First-principles data

At the HSE06+D3(BJ) level, cinnabar-type HgSe in P3221 shows a computed band gap of 1.45 eV. When HgSe (F-43m) is measured, the band gap is 0.0 eV (zero-gap material).
According to TM, In6S2Se2Te5 in C2/m, #12 has a computed band gap of 0.00 eV.
According to PBEsol, La2GaNiO6 in R-3, #148 has a computed band gap of 0.00 eV.
According to GW (G0W0@r2SCAN), Mg3Nb6O11 in P-3m1, #164 has a computed band gap of 1.17 eV.
At the r2SCAN level, Ti5CrMn6 in Immm, #71 (-3% uniaxial strain along [010]) shows a computed band gap of 0.00 eV.
At the HSEsol level, TiNiCu4Al2 in Pmmm, #47 (+2% biaxial strain in the (010) plane) shows a computed band gap of 0.00 eV.
According to HSE06, Sn3Mg2Se2Te3 in Immm has a computed band gap of 0.64 eV.
At the HISS level, Mn5Pd in P-3m1 (on the lattice of Co5Pd) shows a computed band gap of 0.00 eV.
According to PBEsol+DMFT, MgTaCo6 in P4/mmm, #123 has a computed band gap of 0.00 eV.
At the HSE06 level, MnCO3 in P2/c (spins parallel) shows a computed band gap of 4.60 eV.
At the MVS level, CoReO4 in Cmmm, #65 shows a computed band gap of 0.00 eV.
According to BLYP, Nb2C in P-3m1, #164 (+3.6% shear strain between [1-100] and [11-20]) has a computed band gap of 0.00 eV. In the lab, unstrained NbC0.5 (alloy, orthorhombic) shows a band gap of 0 eV (a metal, no gap).
At the PBE0 level, Mg2BeCd2HgSe6 in Pm, #6 shows a computed band gap of 2.75 eV.
At the HSE06 level, MnGe2SSe2 in Imm2, #44 shows a computed band gap of 0.65 eV.
According to HSE12, Li2InNiF8 in Cmmm, #65 (at 3 GPa) has a computed band gap of 4.06 eV.
According to optB88-vdW, MgY2Te4 in R-3m, #166 has a computed band gap of 1.33 eV.